{"compound": "Mn₅CoSn₆", "space_group": "#71", "method": "HSE12s", "remark": "doubtful", "V/N [Å³ per atom]": 23.0}
{"compound": "Sn₂Cd₃Te₅", "space_group": "#166", "method": "DFT-r2SCAN", "V/N [Å³ per atom]": 29.7}
{"compound": "Ca₃Ta₂O₃Se₄", "space_group": "#173", "method": "DFT-HSE06", "V/N [Å³ per atom]": 20.3}
{"compound": "Ag₂PdHg₂Cl₈", "space_group": "#12", "method": "rVV10", "V/N [Å³ per atom]": 26.0}
{"compound": "Re3S5Se", "space_group": "P3m1", "method": "r²SCAN+D3(BJ)", "V/N [Å³ per atom]": 18.6}
{"compound": "GaAlSe2", "space_group": "P-6m2", "system": "-3% biaxial strain in the (0001) plane", "method": "PBEsol+D3(BJ)", "V/N [Å³ per atom]": 22.3}
{"compound": "Cr8Co", "space_group": "I4/mmm", "system": "-1.2% uniaxial strain along [100]", "method": "MEAM (force field)", "V/N [Å³ per atom]": 11.7}
{"compound": "CsMg₂Cu₂As₃", "space_group": "#47", "system": "pressure: 0.5 GPa", "method": "DFT-r2SCAN", "V/N [Å³ per atom]": 23.1}